DFT results

According to HSE06 hybrid DFT, GaN (wurtzite), Yb content 16.7% of cation sites (unstressed single-domain crystal, disorder represented by a single Ga40Yb8N48 quasirandom cell) (remark: not checked against measurements) has a piezoelectric stress constant e33 of 1.28 C/m², a piezoelectric stress constant e31 of -0.52 C/m², a piezoelectric stress constant e15 of -0.30 C/m² and an e31,f of -1.01 C/m².

At the r2SCAN meta-GGA level, polar orthorhombic (Pca21) Hf0.5Zr0.5O2 with Lu on 12.5% of the cation sites and compensating vacancies on 3.12% of the O sites (stress-free, one quasi-random Hf14Zr14Lu4O62 cell, single domain, axis 1 the long one and 3 along the polarization as counted from fluorite) (remark: not checked against measurements; functionals disagree widely) shows a piezoelectric stress constant e33 of -0.47 C/m².

At the HSE06 hybrid DFT level, ZrO2 in the polar orthorhombic Pca2_1 structure with La replacing 6.25% and Y replacing 6.25% of the cations, charge-balanced by vacancies on 3.12% of the O sites (mechanically free, single Zr28La2Y2O62 SQS, monodomain, long axis as 1, polarization as 3, sign of P taken from the fluorite reference) (remark: not checked against measurements; the polar phase is strongly distorted; functionals disagree widely) shows a piezoelectric stress constant e33 of -0.18 C/m².

According to r2SCAN meta-GGA, polar orthorhombic (Pca21) ZrO2 with Ge on 3.12% of the cation sites and uncompensated vacancies on 3.12% of the O sites (stress-free, one quasi-random Zr31GeO62 cell, single domain, axis 1 the long one and 3 along the polarization as counted from fluorite) (remark: not checked against measurements) has a piezoelectric stress constant e33 of -1.44 C/m², a piezoelectric stress constant e31 of -1.84 C/m², a piezoelectric stress constant e32 of -2.00 C/m², a piezoelectric stress constant e15 of -0.27 C/m² and a piezoelectric stress constant e24 of 0.71 C/m².

According to HSE06 hybrid DFT, wurtzite AlN with La on 4.17% of the cation sites (stress-free, one quasi-random Al46La2N48 cell, single domain) (remark: not checked against measurements) has a piezoelectric stress constant e33 of 1.56 C/m², a piezoelectric stress constant e31 of -0.59 C/m², a piezoelectric stress constant e15 of -0.42 C/m² and an e31,f of -1.07 C/m².

According to DFT (PBEsol), GaN (wurtzite), Sc content 45.8% of cation sites (unstressed single-domain crystal, disorder represented by a single Ga26Sc22N48 quasirandom cell) (remark: not checked against measurements) has a piezoelectric stress constant e33 of 2.21 C/m², a piezoelectric stress constant e31 of -0.57 C/m², a piezoelectric stress constant e15 of -0.22 C/m² and an e31,f of -2.18 C/m².

At the DFT (PBEsol) level, polar orthorhombic (Pca21) HfO2 with Si on 3.12% of the cation sites and uncompensated vacancies on 1.56% of the O sites (stress-free, one quasi-random Hf31SiO63 cell, single domain, axis 1 the long one and 3 along the polarization as counted from fluorite) (remark: not checked against measurements) shows a piezoelectric stress constant e33 of -1.47 C/m², a piezoelectric stress constant e31 of -1.48 C/m², a piezoelectric stress constant e32 of -1.24 C/m², a piezoelectric stress constant e15 of -0.26 C/m² and a piezoelectric stress constant e24 of 0.78 C/m².

At the r2SCAN meta-GGA level, ZrO2 (polar orthorhombic Pca2₁) doped with In on 6.25% of the cation sublattice and charge-balanced by vacancies on 1.56% of O sites (ε_biax = 0%, (001) film, one Zr30In2O63 SQS, monodomain, axes: 1 long, 3 along P (P = 0 in fluorite)) (remark: not checked against measurements) shows a piezoelectric stress constant e33 of -1.21 C/m², a piezoelectric stress constant e31 of -1.68 C/m², a piezoelectric stress constant e32 of -1.60 C/m², a piezoelectric stress constant e15 of -0.20 C/m² and a piezoelectric stress constant e24 of 0.70 C/m².

At the DFT-LDA level, P-doped wurtzite GaN (4.17% anion substitution) (σ = 0, Ga48P2N46 supercell, monodomain) (remark: not checked against measurements) shows a piezoelectric stress constant e33 of 0.78 C/m², a piezoelectric stress constant e31 of -0.42 C/m², a piezoelectric stress constant e15 of -0.29 C/m² and an e31,f of -0.61 C/m².

At the DFT-LDA level, wurtzite AlN with Sr on 8.33% of the cation sites and Sn on 8.33% of the cation sites (stress-free, one quasi-random Al40Sr4Sn4N48 cell, single domain) (remark: not checked against measurements) shows a piezoelectric stress constant e33 of 1.46 C/m², a piezoelectric stress constant e31 of -0.59 C/m², a piezoelectric stress constant e15 of -0.45 C/m² and an e31,f of -1.12 C/m².

At the r2SCAN+rVV10 level, Hf0.5Zr0.5O2 (polar orthorhombic Pca2₁) doped with Ca on 6.25% of the cation sublattice and charge-balanced by vacancies on 3.12% of O sites (ε_biax = +2%, (111) film, one Hf15Zr15Ca2O62 SQS, monodomain, axes: 1 long, 3 along P (P = 0 in fluorite)) (remark: not checked against measurements) shows a piezoelectric stress constant e33 of -0.85 C/m², a piezoelectric stress constant e31 of -1.25 C/m², a piezoelectric stress constant e32 of -1.66 C/m², a piezoelectric stress constant e15 of -0.10 C/m² and a piezoelectric stress constant e24 of 0.77 C/m².

At the r2SCAN+rVV10 level, Mg/Ta co-substituted wurtzite AlN with cation-site fractions of 16.7% Mg and 8.33% Ta (film orientation (0001), -2% biaxial strain, single quasi-random Al36Mg8Ta4N48 supercell, mono-domain) (remark: not checked against measurements) shows a piezoelectric stress constant e33 of 1.35 C/m², a piezoelectric stress constant e31 of -0.67 C/m², a piezoelectric stress constant e15 of -0.42 C/m² and an e31,f of -1.13 C/m².